DFT results

* KLiBi2O6 [R3], neutral Bi interstitial, 30-atom cell, from the pure elements: PET-OMat-S (machine-learned potential) E_form -2.84 eV
* hexagonal Nb3CN2 (11-20) [P-6m2, hexagonal], 4.5 Å thick film: PBE mean nearest-neighbour distance 2.106 Å, distance between the top and bottom atomic planes of the slab 2.814 Å, minimum interatomic distance 2.056 Å
* hexagonal PtAu (11-20) [P-6m2, hexagonal], 9.7 Å thick film: r²SCAN+rVV10 (remark: doubtful) density of states within about 0.2 eV of the Fermi energy 0.604 states/eV per atom
* BiSbTe3 [P2/m], sheet, 3 layers: r²SCAN+rVV10+SOC (remark: doubtful: it includes the strain energy of another functional's geometry) cleaving energy 0.29 J m-2
* tetragonal WSi2 [I4/mmm, tetragonal], neutral H_i center, 27-atom supercell, W-rich conditions: PBE E_form 1.60 eV
* LiBiF6 [R-3]: PBEsol theoretical largest eigenvalue gap in the neighborhood of the Fermi level 5.615 eV, theoretical energy gap between occupied and unoccupied states 2.391 eV
* NbBSi2 [R3m], (11-20) surface, 4.7 Å film: PBE vacuum work function 4.35 eV
* tetragonal KNi2S2 (101) [I4/mmm, tetragonal], 11.0 Å thick film: r2SCAN (remark: doubtful) vacuum work function 4.24 eV
* ThCd3, (0001) film, ca. 10 Å thick, outermost cadmium exchanged for mercury: PBEsol density of states within about 0.2 eV of the Fermi energy 0.671 states/eV per atom
* monoclinic Se2SiO6 [P21/c, monoclinic]: PBEsol average volume per atom 12.7 A^3/atom
* monoclinic Sc3InN4 [C2/m, monoclinic]: PBE theoretical minimum direct energy gap 1.435 eV
* monoclinic In2Ga2PAs3 [C2, monoclinic]: HSE06 theoretical band gap E_g 0.79 eV
* monoclinic Bi3SbTe6 [Cm, monoclinic], sheet, 2-layer stack: HSE03 valence band maximum below the vacuum level 5.09 eV
* rhombohedral NiCu2Al4 [R3m, rhombohedral]: EAM (force field) average volume per atom 14.7 A^3/atom
* orthorhombic Hf2TiN3 (001) [Immm, orthorhombic], 9.4 Å thick film: PBEsol E_surf 3.11 J m-2
* Zn5Se2Te3 [R3m]: PBEsol bulk modulus B 55 GPa